1. Sn3Si7 [I-4m2]: DFT-r2SCAN DOS within ~0.2 eV of EF 0.119 states/eV per atom
2. MoSe₃ [P6₃22]: DFT-PBEsol DOS within ~0.2 eV of EF 0.749 states/eV per atom
3. Nb₂CrCN₂ [Pm]: AM05 calculated electronic band gap 0.0 eV
4. Ti₆HfNb₂In₃ [Cmmm]: DFT-HSE06 E_f -0.1 eV atom⁻¹